First-principles data

With r²SCAN+rVV10, we obtain for Ce-alloyed polar Pca2₁ Hf₀.₅Zr₀.₅O₂ with Ce on 12.5% of cation sites (no applied stress, one quasirandom Hf₁₄Zr₁₄Ce₄O₆₄ supercell, single-domain homogeneous reversal, Pbcm-mediated, O crossing from one side of the cation planes to the other) (remark: not checked against measurements) a polarisation switching barrier of 144.7 meV per formula unit, a ΔE between final and initial polarization states, E_final − E_initial, with dopants kept on their original sites of 0.1 meV per formula unit and a c-axis spontaneous polarization, half the polarization change on switching of 70.7 μC cm⁻².

With r²SCAN, we obtain for ytterbium-doped wurtzite AlN (25% of cation sites) (zero stress, one Al₃₆Yb₁₂N₄₈ SQS supercell, coherent switching path through the planar layered-hexagonal structure) (remark: not checked against measurements) a polarisation switching barrier of 213.3 meV per formula unit, a ΔE between final and initial polarization states, E_final − E_initial, with dopants kept on their original sites of 8.6 meV per formula unit and a c-axis spontaneous polarization, half the polarization change on switching of 114.0 μC cm⁻².

With r²SCAN, we obtain for scandium-doped wurtzite GaN (33.3% of cation sites) with dopants only in alternate basal planes (homogeneous ferroelectric switching via the layered hexagonal (h-BN-like) state, Ga₃₂Sc₁₆N₄₈ supercell, zero external stress) (remark: not checked against measurements) a polarisation switching barrier of 228.0 meV per formula unit and a ΔE between final and initial polarization states, E_final − E_initial, with dopants kept on their original sites of 0.2 meV per formula unit.

With GGA-PBEsol, we obtain for ZrO₂:(Lu,Ta) in the polar Pca2₁ phase, on 12.5% and 12.5% of cation sites respectively (no applied stress, one quasirandom Zr₂₄Lu₄Ta₄O₆₄ supercell, single-domain homogeneous reversal, Pbcm-mediated, O crossing from one side of the cation planes to the other) (remark: not checked against measurements) a polarisation switching barrier of 134.4 meV per formula unit, a ΔE between final and initial polarization states, E_final − E_initial, with dopants kept on their original sites of -0.4 meV per formula unit and a c-axis spontaneous polarization, half the polarization change on switching of 66.5 μC cm⁻².

Calculations on lanthanum-doped wurtzite Al₀.₇₅Sc₀.₂₅N (16.7% of cation sites) ((0001) epitaxial film, -2% biaxial strain, alloy modeled by one Al₂₈Sc₁₂La₈N₄₈ SQS, polarization reversal of 48 formula units along the lowest path found without constraints) with r²SCAN (remark: not checked against measurements; the path passes a structure below both polar states) yield a polarisation switching barrier of 20.6 meV per formula unit.

Calculations on Ti-alloyed polar Pca2₁ ZrO₂ with Ti on 3.12% of cation sites (no applied stress, one quasirandom Zr₃₁TiO₆₄ supercell, single-domain homogeneous reversal, Pbcm-mediated, O crossing from one side of the cation planes to the other) with r²SCAN (remark: not checked against measurements) yield a polarisation switching barrier of 136.3 meV per formula unit, a ΔE between final and initial polarization states, E_final − E_initial, with dopants kept on their original sites of 0.1 meV per formula unit and a c-axis spontaneous polarization, half the polarization change on switching of 69.3 μC cm⁻².

With HSE06 on r²SCAN+rVV10 geometries, we obtain for the polar o-phase of ZrO₂ (space group Pca2_1) doped with V at 12.5% of cation sites and charge-balanced by vacancies on 3.12% of cation sites (zero external stress, one special quasi-random Zr₂₇V₄O₆₄ cell, domain-wall-free switching with interchange of the spacer and polar layers) (remark: not checked against measurements) a polarisation switching barrier of 45.6 meV per formula unit.

With r²SCAN, we obtain for scandium-doped wurtzite GaN (16.7% of cation sites) with dopants only in alternate basal planes (homogeneous ferroelectric switching via the layered hexagonal (h-BN-like) state, Ga₄₀Sc₈N₄₈ supercell, zero external stress) (remark: not checked against measurements) a polarisation switching barrier of 354.5 meV per formula unit and a ΔE between final and initial polarization states, E_final − E_initial, with dopants kept on their original sites of 0.2 meV per formula unit.

With r²SCAN+rVV10, we obtain for wurtzite AlN with Sc on 50% of the cation sites, with the dopants filling whole columns along c (stress-free, Al24Sc24N48 cell, lowest unconstrained path found for polarization reversal in 48 formula units) (remark: not checked against measurements) a polarisation switching barrier of 33.6 meV per formula unit.

Calculations on the polar Pca2₁ phase of ZrO₂ with 6.25 cat.% Y and compensating vacancies on 1.56% of O sites, the Y filling adjacent cation planes perpendicular to b in turn (Zr₃₀Y₂O₆₃ cell relaxed to zero stress, P reversal in 32 f.u., lowest-energy path obtained with no constraints imposed) with DFT-LDA (remark: not checked against measurements) yield a polarisation switching barrier of 13.8 meV per formula unit.

With HSE06 on r²SCAN+rVV10 geometries, we obtain for magnesium-doped wurtzite ZnO (33.3% of cation sites) ((0001) epitaxial film, +1% biaxial strain, alloy modeled by one Zn₃₂Mg₁₆O₄₈ SQS, polarization reversal of 48 formula units along the lowest path found without constraints) (remark: not checked against measurements) a polarisation switching barrier of 49.6 meV per formula unit.

With DFT-LDA, we obtain for HfO₂ (polar orthorhombic Pca2₁) doped with Sr on 3.12% of the cation sublattice and charge-balanced by vacancies on 1.56% of O sites ((111) epitaxial film, +2% biaxial strain, alloy modeled by one Hf₃₁SrO₆₃ SQS, polarization reversal of 32 formula units along the lowest path found without constraints) (remark: not checked against measurements; the path passes a structure below both polar states) a polarisation switching barrier of 30.9 meV per formula unit.